Within DFT-r2SCAN, BaRhInSn (R3m) is found to have a principal EFG component Vzz at the In site of 8.82 ×10²¹ V/m², a ηQ(In) of 0.00, an In NQCC (absolute value) of 165 MHz, a maximum indium nuclear quadrupole resonance (NQR) frequency of 27.5 MHz, a principal EFG component Vzz at the Sn site of 14.2 ×10²¹ V/m² and a ηQ(Sn) of 0.00.

AgZr2S4 (Fd-3m) was studied in DFT-r2SCAN, where its principal EFG component Vzz at the Ag site equals 0.00 ×10²¹ V/m², its principal EFG component Vzz at the Zr site equals 1.07 ×10²¹ V/m², its ηQ(Zr) equals 0.00, its Zr NQCC (absolute value) equals 4.57 MHz, its maximum zirconium nuclear quadrupole resonance (NQR) frequency equals 1.37 MHz and its principal EFG component Vzz at the S site equals 2.34 ×10²¹ V/m².